DFT results

V₂AlC (P6₃/mmc), platinum in an interstitial position | r2SCAN | local magnetic moment on Pt 0 μ_B | relaxation volume 19.7 Å3 | d_min(Pt-Al) 2.22 Å | d_min(Pt-V) 2.73 Å